Calculated properties

crystal & case & theory & remark & weight of the assigned motion in the band [%] \\
\hline
a-SiO2 surface at a coverage of 4.1 OH/nm² & band of the skeletal bend at CH bonded to two C (mixed with the skeletal bend at C bonded to two C and Si; the 3rd highest in wavenumber of 3 such; one mode per cell) at the reacting site after the step O-H* + SiPh(OMe)3 → O-SiPh(OMe)2* + MeOH, cell area 1.5 nm² & r²SCAN+rVV10 & one small patch, and a learned potential made the glass; the product may have lower forms & 75 \\